Calculated properties

| Compound | Space group | System | Method | Result |
|---|---|---|---|---|
| barium mercury oxide (Ba2HgO3) | R-3m, rhombohedral | - | r2SCAN+rVV10 | total (electronic + ionic) dielectric constant 14.6 |
| Cu2CdTiSe4 | I-42m | - | r2SCAN+rVV10 | ρ 5.46 g/cc; energy relative to the most stable decomposition products 79 meV atom⁻¹; E_coh 3.84 eV/atom |
| lithium antimonide (LiSb) | P4/mmm, tetragonal | - | r2SCAN | ρ(300 K) for 8 nm × 8 nm wire from r2SCAN 16.6 μΩ·cm |
| SbOCl (antimony chloride oxide) | P21/m, monoclinic | - | HSE06 | computed electronic band gap 3.15 eV |
| Os1 Pd1 Sb2 Se2 | P21, monoclinic | - | PBEsol | magnetic moment 0.00 μ_B/atom |
| calcium beryllium arsenide (CaBeAs2) | I4/mmm, tetragonal | - | r2SCAN, from the optical spectrum | plasma frequency of the conduction electrons 4.36 eV |
| C3 K1 Pt1 Sb1 | P-3m1, trigonal | - | r2SCAN | ρ 5.97 g/cc; energy relative to the most stable decomposition products 53 meV atom⁻¹; E_coh 5.56 eV/atom; D(E_F) 0.31 per eV per atom |
| Cs1 H1 Te1 | P4/nmm, tetragonal | - | r2SCAN+rVV10 | volume per atom 33.6 Å^3/atom |
| sodium copper arsenide (NaCu4As2) | R-3m, rhombohedral | - | r2SCAN+rVV10 | magnetic moment 0.00 μ_B/atom |
| V2Pd | Fmmm | wavelength: 633, thickness: 10 | PBEsol | C*_ab 2; flat-surface absorptance averaged over the solar spectrum 34 %; visible light transmittance of a film 10 nm thick 14 %; photon-energy span of the hyperbolic band 0.00 eV; reflectance contrast between polarisations at 633 nm 9 points; average C_abs/V of a small sphere in water (λ = 400–700 nm) 8.9 μm² per μm³ |
| Sc2S3 (discandium trisulfide) | C2/m, monoclinic | - | HSE06 | total (electronic + ionic) dielectric constant 18.6 |
| cesium lithium hafnium telluride (Cs2Li2HfTe4) | C2/m, monoclinic | - | r2SCAN | ρ 5.31 g/cc; energy relative to the most stable decomposition products 31 meV atom⁻¹; E_coh 3.43 eV/atom |